Q: What does PBEsol ΔSCF on r2SCAN+rVV10 geometries give for a Cr atom (in C4CrO4; bonded to 4 C, and to 3 Ru of the surface) of reacted Cr(CO)6 (split into C4CrO4 (on Ru) and 2 × CO (on Ru)) on clean Ru(0001) surface (surface coverage 0.99 nm⁻²) (remark: not checked against measurements; other products may be lower; less sure for a transition metal in a compound)?
A: The XPS chemical shift of Cr 2p3/2 vs. Cr bonded to 6 C in Cr(CO)6(g) (adsorbate-free surface work function added) is -2.81 eV.

Task: estimate the r2SCAN ΔSCF on r2SCAN+rVV10 geometries result for a C atom (in C8H10O2Ru; bonded to 3 H and C; one of 2 alike) of reacted tricarbonyl(2,3-dimethylbutadiene)ruthenium (split into C8H10O2Ru (on Mo) and CO (on Mo)) on clean Mo(110) surface (surface coverage 0.89 nm⁻²) (remark: not checked against measurements; other products may be lower).
Answer: initial-state part of the C 1s shift (relative to C bonded to 3 H and C in gaseous Ru(dmbd)(CO)3, after adding the adsorbate-free surface's work function) 0.23 eV

Q: What does HSE06 give for the point defect V_O in monoclinic hafnium oxide (space group P2_1/c) (O sublattice position coordinated by 3 Hf atoms, mean separation 2.08 Å, total spin magnetization 1 μB (charge state +1), 0 μB (charge state 0), metastable state of the 0 defect) (remark: such values missed their lab check)?
A: The emission linewidth at 0 K for electron capture by the +1 charge state is 0.46 eV.

Q: What does DD-PBE0 + transition-state theory with r2SCAN prefactors give for H_i defect in amorphous In-Ga-Zn oxide, cation ratio In:Ga:Zn = 10:1:1 (mean value over the sites) (remark: a learned potential made the glass; not checked against measurements; in r2SCAN it would probably ionise first at some sites)?
A: The log10 of the hop rate (s⁻¹) for the lowest-barrier H jump between metal atoms, charge state -1, 100 °C is 1.8, the log10 of the hop rate (s⁻¹) for the lowest-barrier H jump between metal atoms, charge state -1, 250 °C is 5.1 and the log10 of the hop rate (s⁻¹) for the lowest-barrier H jump between metal atoms, charge state -1, 400 °C is 6.9.

Q: What does r2SCAN+rVV10 give for a Zr atom (in C7H12NOZr; bonded to O, N and 5 C, and to O of the surface) of the adsorbed product of the step O-Zr(C5H5)(NMe2)2* + H2O → O-Zr(C5H5)(NMe2)(OH)* + HNMe2 (earlier: ZrCp(NMe2)3 binds at O-H and loses NMe2 as HNMe2) on (101) face of alpha-cristobalite SiO2 carrying 4.9 hydroxyls per square nanometre as single silanols (surface coverage 0.61 nm⁻²) (remark: the product may have lower forms)?
A: The interatomic distance between bonded Zr and O atoms is 1.97 Å, the interatomic distance between bonded Zr and N atoms is 2.05 Å, the smallest bond length d(Zr–C) is 2.53 Å, the maximum Zr–C bond length is 2.55 Å, the distance from adsorbate Zr to the bonded surface O atom is 2.00 Å and the height above the topmost non-hydrogen atom of the adsorbate-free surface is 1.4 Å.

Task: estimate the rev-vdW-DF2//r2SCAN+rVV10 result for the etch step (*N)2(*NH)Si(NH2) + SF4(g) → (*N)2(*NH)SiF + SF3(NH2)(g) (SF4 replacing NH2) on β-Si3N4(0001) with a NH2 coverage of 6.0 nm⁻² and a NH coverage of 6.0 nm⁻² (in-plane supercell area: 1.50 nm2) (remark: r2SCAN+rVV10 missed its lab check on barriers).
Answer: activation energy E_a, referenced to the adsorbed state 1.39 eV, TS energy relative to separated reactants 0.76 eV and E_a,rev (from the adsorbed products) 2.87 eV

Task: estimate the vdW-DF2 result for AsH3 on clean TiN(100) (molecularly adsorbed at 0.86 per nm²) (remark: the program warned about an electronic state).
Answer: minimum As-Ti distance between adsorbate As and surface Ti 2.93 Å

Q: What does r2SCAN on r2SCAN+rVV10 geometries give for a surface Co atom (bonded to H and 9 Co; level with the adsorbate-free surface's top heavy atom; one of 2 alike) beside reacted H2 (split into 2 × H (on Co)) on clean Co(0001) surface (surface coverage 1.19 nm⁻²) (remark: other products may be lower)?
A: The ground-state QTAIM charge of Co is 0.04 e, the Co Bader charge (core-hole state, incl. hole charge) is -0.08 e, the site-resolved Co spin moment in the electronic ground state is 1.72 μB and the on-site spin magnetic moment μ_s of Co (XPS final state, with core hole) is 0.44 μB.

Task: estimate the HSE06 + Boltzmann transport with a constant mean free path result for tetragonal NaAlSi (space group P4/nmm) (r2SCAN-optimized geometry) (remark: not checked against measurements).
Answer: Δρ_⊥/ρ_0 (orbital, averaged over three axes, Bλ = 100 T·nm) 7.1 %, Δρ_⊥/ρ_0 (orbital, averaged over three axes, Bλ = 1000 T·nm) 170 %, relative resistivity change from orbital motion in a longitudinal magnetic field, averaged over three axes at Bℓ = 100 T nm 2.1 % and relative resistivity change from orbital motion in a longitudinal magnetic field, averaged over three axes at Bℓ = 1000 T nm 14 %

Task: estimate the optB88-vdW//rev-vdW-DF2 result for N(CH3)2 on CoAl(110) with mixed Al/Co termination (periodic surface cell of 0.91 square nanometres) (remark: not checked against measurements; a forced packing, past saturation).
Answer: adsorbate formation energy, averaged over all adsorbates at 6.6/nm², with respect to CH4(g), NH3(g) and H2(g) 2.24 eV

Q: What does r2SCAN+rVV10 on rescaled rev-vdW-DF2 geometries give for the Sn_Pd defect 3.9 Å below the Pd(100) surface (remark: the same calculation in rev-vdW-DF2 missed its lab check on pure metals)?
A: The ΔE_sub for host + α-Sn(s) → Sn-substituted host + Pd(s) is -2.37 eV.

Task: estimate the HSE06 result for an O atom (bonded to 3 Al at 1.79 to 1.96 Å and 1 Hf at 2.39 Å; 1.9 Å into the amorphous Al2O3 from the interface) in a stack of amorphous HfO2 on amorphous Al2O3 (remark: one small model of the interface).
Answer: ground-state intrinsic atomic orbital charge q_IAO of O -0.87 e

Task: estimate the ωB97X-D3(BJ) result for gaseous CuCl(CNMe) (name: chloro(methyl isocyanide)copper).
Answer: Cu Hirshfeld charge 0.31 e, Cl Hirshfeld charge -0.46 e and Hirshfeld charge on the methyl isocyanide ligand 0.15 e

Task: estimate the PBEsol (partly with r2SCAN force constants) + T-matrix and Boltzmann transport result for the point defect La_Si in 3C-silicon carbide (space group F-43m) (defects of charge -1 at 1 × 10²⁰ cm⁻³, no scattering by free electrons or holes) (remark: the same calculation in r2SCAN missed its lab check on dopants that give free carriers; the defect's scattering is probably a little low; may not be converged in the phonon mesh; from a small supercell, whose images affect the defect strongly).
Answer: lattice thermal conductivity at room temperature with defect scattering from force-constant changes only 203 W m⁻¹ K⁻¹

Q: What does ωB97M-V//ωB97X-D3(BJ) give for the reaction GeBr4⁺(g) → GeBr3(g) + Br⁺(g) (remark: not checked against measurements)?
A: The reaction energy for dissociation at 0 K is 4.40 eV.

Q: What does B2GP-PLYP-D3(BJ)//ωB97X-D3(BJ) give for the SCl + O⁻ channel of DEA to gaseous SOCl (remark: not checked against measurements)?
A: The thermochemical onset at 0 K is 3.32 eV.

Task: estimate the r²SCAN result for the neutral point defect Vac_V in cubic VC (vanadium carbide) (space group Fm-3m) (after reconstruction, host C shifted off the ideal lattice positions, pure vanadium as the reference for the removed atom) (remark: not checked against measurements; run without spin, though r2SCAN would give the crystal moments).
Answer: E_f 4.51 eV

Q: What does r²SCAN give for the (Sb_Si–Cl_i) defect complex in Si (silicon) (total spin moment of 0 μB in the +2 charge state and 1 μB in the +1 charge state) (remark: one charge is never the lowest (negative U); the pair isn't bound at some charges; such energies were too low in their lab check)?
A: The vertical defect-to-conduction-band transition energy, initial charge +1 is 0.58 eV and the vertical emission energy for radiative capture of a hole by the defect in charge state +1 is 0.20 eV.

Task: estimate the r²SCAN result for an O atom (bonded to 1 In and 2 Ga; 3.58 Å from the defect) at interstitial H (charge +1; as a hydroxyl; nearest metals In at 2.6 Å, In at 2.7 Å, Ga at 2.8 Å, In at 2.8 Å and Ga at 2.9 Å) in amorphous indium gallium oxide with an atomic In:Ga ratio of 1:1 (remark: not checked against measurements; a learned potential made the glass; without the cell's charged background, about 0.2 eV higher per unit of positive charge; with the core hole its sign may differ).
Answer: O 1s XPS binding energy shift (initial-state approximation) referenced to the mean of all O sites in the defect-free film 0.72 eV and O 1s binding energy shift without final-state effects, relative to the same atom in the absence of the defect 0.09 eV

Q: What does r2SCAN-D4//ωB97X-D3(BJ) give for gaseous RuO(tmm)(CO)2 (tmm: trimethylenemethane) (remark: the singlet is spin-contaminated, so the true gap may be twice this; a species has a lower, rearranged form)?
A: The energy of the singlet state with respect to the triplet state is 29.3 kJ/mol.

Q: What does r²SCAN give for an O atom (bonded to 2 In and 2 Zn at 1.96 to 2.18 Å) in amorphous In-Ga-Zn oxide (In:Ga:Zn = 2:1:3) (defect-free, quenched sample 2) (remark: such values missed their lab check; a learned potential made the glass)?
A: The nuclear quadrupole coupling constant C_Q of ¹⁷O is -3.21 MHz and the electric-field-gradient (EFG) asymmetry η is 0.42.

Task: estimate the ωB97M-V/SMD//B3LYP-D4 result for the first intermediate in the aqueous oxidation of the Si-H bond of Si(SiH3)2(OH)-H (a cluster model of silicon) by peracetic acid (3 further explicit waters, etchant at 1 mol/L, multistep oxidation; at this point: adduct).
Answer: Wiberg bond index (WBI) for the Si-H bond to the departing group 0.89, IAO atomic charge at the Si centre 0.72 e and IAO charge on the leaving H -0.18 e

Task: estimate the PW6B95-D3(BJ) on a saddle from the learned potential OrbMol-v2 result for the homogeneous gas reaction in which Fe(CO)4 oxidatively adds H2 to afford FeH2(CO)4 (remark: not checked against measurements; DFT didn't confirm this saddle).
Answer: transition-state electronic energy relative to the separated reactants (triplet path) 169.4 kJ/mol

Q: What does r²SCAN give for the point defect Cl_N in GaN (gallium nitride) (charge +2, atom: Ga with 3 N at 1.88 to 1.89 Å and 1 Cl at 2.37 Å, 2.4 Å from the defect)?
A: The Ga Bader charge q (ground state) is 1.58 e and the Δq_Bader(Ga) relative to the pristine bulk is -0.03 e.